First-principles data

Formula; Space group; System; Theory; Remark; Result
a-HfO₂ slab with 6.7 surface OH per nm²; -; "(cyclopentadienyl)tris(dimethylamido)hafnium adsorbed on a full inhibitor layer of HCOOH (bound by HCOOH + OH* → CHO2* + H2O; 6.7 per nm²), 1.19 nm² periodic slab model"; ωB97M-V//r2SCAN+rVV10; "not checked against measurements; one patch of a glass that a learned potential made"; molecular adsorption energy (negative if bound) -1.18 eV
C₂H₄(a) → CH₂CH(a) + H(a) on the Ni(111) facet; -; -; rev-vdW-DF2; this method missed its lab check; "activation barrier from the adsorbed reactant 0.60 eV; energy of the transition state relative to the gas-phase reactant -0.50 eV"
solid Al(iPr-guan)2Cl; -; molecular crystal, space group P21/c, 4 formula units per primitive cell; rev-vdW-DF2; -; "density 1.173 g/cm³; lattice constant along the unique axis 9.510 Å"
dried a-SiO₂ slab with a free OH coverage of 1.4 nm⁻² and strained Si exposed at the surface; -; "In atom (in C2H6In; bonded to 2 C, and to O of the surface) of reacted InMe3 (split into C2H6In (on O) and CH3 (on Si)), θ = 0.69 nm⁻²"; PBEsol ΔSCF on r2SCAN+rVV10 geometries; "its lab check passed, but had no case like this; one small patch, and a learned potential made the glass; the surface is metastable, as it has a lower form; its calibration, in a metal, may not carry over; other products may be lower"; core-level In 3d5/2 binding energy (from the vacuum level of the adsorbate-free surface, calibrated to one measured line) 451.00 eV
Cu(acac)2 adsorbed on Al-terminated θ-CuAl2(001) precovered with 21.9 Cu per nm²; -; 1.83 nm² cell, acac: acetylacetonate; RPBE//rev-vdW-DF2; "the same calculation in rev-vdW-DF2 missed its lab check on clean surfaces; the surface itself rearranges; the layer rearranges into a lower form than its reference; an adsorbed state may be short-lived; it may split as it lands; the layer is metastable"; adsorption energy (negative if bound) -0.84 eV
SiCl₃OCH(CH₃)₂ on the Si-terminated C49-TiSi₂(021) surface (a < c < b); -; -; r2SCAN+rVV10//rev-vdW-DF2; the same calculation in rev-vdW-DF2 missed its lab check on binding energies; "harmonic free energy of adsorption at 10 Pa (200 °C) 0.76 eV; harmonic free energy of adsorption at 10 Pa (300 °C) 1.02 eV; harmonic free energy of adsorption at 10 Pa (400 °C) 1.27 eV"
OH⁻-mediated Si–O bond scission in the SiO₂ model cluster Si(OH)₂F-OSi(OH)₃ in water; -; with 3 extra explicit water molecules and 1 M etchant, via an associative route; ωB97M-V/SMD//B3LYP-D4; "this method missed its lab check; the change with temperature is unreliable"; "Gibbs energy barrier at 80 °C (largest rise from the reactants or any minimum reached first) 41.9 kJ/mol; log10 of the Eyring rate per bond in s⁻¹ (80 °C, 1 mol/L of etchant) 6.7"
H/Si₀.₅Ge₀.₅(100)-(2×1) with two H per dimer, one on each atom; -; "surface Ge atom (bonded to H and 2 Ge, and to Al of the adsorbate; 0.2 Å above the adsorbate-free surface's top heavy atom) beside reacted AlEt3 (split into C4H10Al (on Ge) and C2H5 (on Si)), θ = 0.82 nm⁻²"; HSE06 ΔSCF on r2SCAN+rVV10 geometries; "its lab check passed, but had no case like this; one random arrangement of the alloy; a 3p hole stands in for the 3d one; other products may be lower"; "core-level Ge 3d5/2 binding energy (from the vacuum level of the adsorbate-free surface, calibrated to one measured line) 33.57 eV; core-level Ge 3d5/2 binding-energy shift (relative to the substrate's own line) -0.12 eV"
gas-phase dissociation V(NEtMe)3⁺ (rearranged) → V(NEtMe)2 + NEtMe⁺ (rearranged); -; -; ωB97M-V//ωB97X-D3(BJ); not checked against measurements; dissociation energy at 0 K 2.35 eV
the reaction SiCl2N(C(CH3)(NCH3))(CH3)* → Me-amd* + SiCl2* on Ni/Si-terminated NiSi(111); -; Me-amd: N,N'-dimethylacetamidinate; optB88-vdW//rev-vdW-DF2; the same calculation in rev-vdW-DF2 missed its lab check; activation barrier from the adsorbed reactant 0.61 eV
Ti(C₇H₁₃BN)Cl₃ crystal; -; molecular solid, SG P21, 2 f.u./primitive cell; r2SCAN+rVV10//rev-vdW-DF2; the same calculation in rev-vdW-DF2 missed its lab check on differences between like compounds; "static sublimation energy (no vibrations) 103.2 kJ/mol; sublimation enthalpy at 298 K 99.1 kJ/mol"
cubic Nb; Im3̄m, no. 229; -; r2SCAN; not checked against measurements; bulk ballistic conductance per area at 300 K (along [001]) 1.91 ×10¹⁵ S/m²
gas-phase addition TS for WOCl₄ + HI → W(OH)Cl₄I; -; on the singlet surface; ωB97X-D3(BJ); -; "H-I distance (breaking bond) 1.82 Å; H-I Mayer bond order (breaking bond) 0.62; W-I distance (forming bond) 2.92 Å; W-I Mayer bond order (forming bond) 0.60; H-O distance (forming bond) 1.32 Å; H-O Mayer bond order (forming bond) 0.31"
diamond cubic Si; Fd-3m; C on Si's site next to interstitial H, in its lowest form at each charge; r2SCAN; -; "lowest principal value of the elastic dipole (positive if it expands the crystal) (charge 0) -11.5 eV; middle principal value of the elastic dipole (positive if it expands the crystal) (charge 0) -11.5 eV; highest principal value of the elastic dipole (positive if it expands the crystal) (charge 0) 4.1 eV"
gaseous TaF(NH2); -; name: amidofluorotantalum; ωB97M-V without VV10//ωB97X-D3(BJ); "not checked against measurements; a ground state's spin is unsure"; mean static electronic polarizability 10.5 Å³
monoclinic Y₂Mo₃Si₄; P2₁/c, no. 14; r²SCAN meta-GGA geometry, axes labelled b, a, c from longest to shortest; LAK + Boltzmann transport with a constant mean free path; the same calculation in r2SCAN missed its lab check; "apparent carrier density from the size of the mean Hall coefficient at 295 K 0.376 ×10²² cm⁻³; Hall mobility at 295 K per nm of mean free path 2.89 cm²/(V s)"
covellite CuS; -; r2SCAN-relaxed structure; r2SCAN + Boltzmann transport with a constant mean free path; not checked against measurements; "transverse orbital magnetoresistance Δρ/ρ (averaged over three axes, with field times mean free path at 100 T nm) 0.78 %; transverse orbital magnetoresistance Δρ/ρ (averaged over three axes, with field times mean free path at 1000 T nm) 28 %; longitudinal orbital magnetoresistance Δρ/ρ (averaged over three axes, with field times mean free path at 100 T nm) 0.52 %; longitudinal orbital magnetoresistance Δρ/ρ (averaged over three axes, with field times mean free path at 1000 T nm) 5.7 %"
polar orthorhombic (Pca21) ZrO2; -; (001) film at -2% biaxial strain, uniform polarization reversal through the tetragonal structure; PBEsol; "the same calculation in r2SCAN+rVV10 missed its lab check; real films switch at far lower fields"; "intrinsic coercive field from the path's steepest slope (forward) 11.2 MV/cm; intrinsic coercive field from the path's steepest slope (backward) 11.3 MV/cm"
bare Mo(110) slab; -; "surface Mo atom (bonded to 10 Mo, and to Cl of the adsorbate; 0.1 Å above the adsorbate-free surface's top heavy atom; one of 4 alike) beside intact adsorbed Si2Cl6, θ = 0.89 nm⁻²"; r2SCAN ΔSCF on r2SCAN+rVV10 geometries; "its lab check passed, but had no case like this; at best metastable, as a reacted form is lower"; "core-level Mo 3d5/2 binding energy (from the Fermi level, calibrated to one measured line) 227.74 eV; core-level Mo 3d5/2 binding-energy shift (relative to the substrate's own line) -0.16 eV; initial-state part of the Mo 3d5/2 shift (relative to the substrate's own line) -0.01 eV; final-state (screening) part of the Mo 3d5/2 shift (relative to the substrate's own line) -0.15 eV"
gas-phase dissociative electron attachment e⁻ + MoCp(NH2) → Mo(NH2) + Cp⁻; -; -; B2GP-PLYP-D3(BJ)//ωB97X-D3(BJ); "not checked against measurements; a structure keeps a stray imaginary mode"; thermochemical threshold energy at 0 K 2.30 eV
single molybdenum adatom on Co(0001) whose surface layer is a quarter Mg; -; -; RPBE; "not checked against measurements; the adatom is metastable, as it's lower once it enters or rearranges the surface; a lower route may have been missed; the added element's arrangement is assumed"; barrier for exchange with a surface atom 1.340 eV
cubic NiAl; Pm3̄m, no. 221; free-standing 1.86 nm thick (100) film, 13 atomic planes thick, aluminum outermost on each side; PBEsol on rescaled r2SCAN geometries; -; density of states at the Fermi level 0.504 states/(eV atom)
amorphous In-Ga-Zn oxide (In:Ga:Zn = 5:1:6); -; "O atom (bonded to 4 In; 3.16 Å from the defect) at an O vacancy holding one H (charge +1; as H on metal; the missing O was bonded to 2 In and 2 Zn; nearest metals Zn at 2.2 Å, In at 2.2 Å, Zn at 2.6 Å, Zn at 2.6 Å and In at 2.7 Å)"; LAK on r2SCAN geometries; "such values missed their lab check; a learned potential made the glass"; quadrupole coupling C_Q of ¹⁷O 3.67 MHz
third intermediate in the aqueous cleavage of the Ge-Si bond of Ge(SiH3)F2-SiH3 (a cluster model of SiGe) by HF2⁻; -; "3 further explicit waters, etchant at 1 mol/L, associative path; at this point: adduct"; B3LYP-D4/C-PCM; -; Ge-Si distance (bond to the leaving group) 2.437 Å
amorphous InGaZnO4 of low density (5.53 g/cm³); -; "Ga atom (bonded to 4 O; 3.71 Å from the defect) at interstitial H (charge +1; as a hydroxyl; nearest metals Zn at 2.6 Å, In at 2.7 Å, In at 2.8 Å, Ga at 3.2 Å and Ga at 3.2 Å)"; r2SCAN; "not checked against measurements; a learned potential made the glass; includes a lasting rearrangement of the glass; without the cell's charged background, about 0.2 eV higher per unit of positive charge; with the core hole its sign may differ"; "initial-state Ga 1s binding-energy shift (relative to its element's mean in the defect-free film) 0.50 eV; initial-state Ga 1s binding-energy shift (relative to the same atom without the defect) -0.02 eV"
SiH₂Cl₂(a) → SiHCl₂(a) + H(a) on the Rh(211) facet; -; -; harmonic transition-state theory on RPBE//rev-vdW-DF2; "it probably has a faster way to split; the saddle is mainly another motion than the bond's breaking; further bonds break past the saddle; the reactant is unbound in this method, so this means little"; "log10 of the forward rate constant in s⁻¹ (200 °C) 10.4; log10 of the forward rate constant in s⁻¹ (300 °C) 10.8; log10 of the forward rate constant in s⁻¹ (400 °C) 11.1"
an intermediate of the gas-phase ligand exchange SnCl2 + Al(CH3)3 → Sn(CH3)Cl + Al(CH3)2Cl; -; singlet, with both the old and the new bonds; PW6B95-D3(BJ)//ωB97X-D3(BJ); not checked against measurements; enthalpy at 298 K relative to the separated reactants -86.4 kJ/mol
the gas-phase reaction RhCp(CO)(OH2) → RhCp(OH2) + CO; -; -; a collision-limit estimate on ωB97M-V//PBE0-D3(BJ); "not checked against measurements; unsure, as CCSD(T) disagrees"; "log10 of an upper bound on the high-pressure rate constant in s⁻¹ (200 °C) -1.3; log10 of an upper bound on the high-pressure rate constant in s⁻¹ (300 °C) 2.2; log10 of an upper bound on the high-pressure rate constant in s⁻¹ (400 °C) 4.7"
clean (101̄0) surface of AlN; -; "C atom (bonded to 3 H and N; one of 2 alike) of intact adsorbed SiMe3(NMe2), θ = 1.08 nm⁻²"; PBEsol ΔSCF on r2SCAN+rVV10 geometries; "not checked against measurements; at best metastable, as a reacted form is lower"; core-level C 1s binding-energy shift (relative to C bonded to 3 H and N in gaseous SiMe3(NMe2)) -0.30 eV
slab model of the monoclinic Hf₀.₅Zr₀.₅O₂ (100) surface (P21/c, free-standing, 4 cation layers); -; alternately stacked hafnium and zirconium planes, uncoated; r2SCAN+rVV10; this method missed its lab check; "change from the bulk in the spacing between cation layers 1 and 2 (counted from the surface, mean of both faces) -2.3 %; change from the bulk in the spacing between cation layers 2 and 3 (counted from the surface, mean of both faces) 0.4 %"
fragmentation pathway [TeO(OH)₂]⁺ → Te(OH)₂ + [O]⁺ (gas phase); -; -; ωB97M-V//ωB97X-D3(BJ); not checked against measurements; dissociation energy at 0 K 7.85 eV
SrMg2Pd; Cmcm; r2SCAN structure, axes a < c < b; r2SCAN+SOC + Boltzmann transport with a constant mean free path; not checked against measurements; "transverse orbital magnetoresistance Δρ/ρ (averaged over three axes, with field times mean free path at 100 T nm) 3.4 %; transverse orbital magnetoresistance Δρ/ρ (averaged over three axes, with field times mean free path at 1000 T nm) 69 %; longitudinal orbital magnetoresistance Δρ/ρ (averaged over three axes, with field times mean free path at 100 T nm) 1.2 %; longitudinal orbital magnetoresistance Δρ/ρ (averaged over three axes, with field times mean free path at 1000 T nm) 18 %"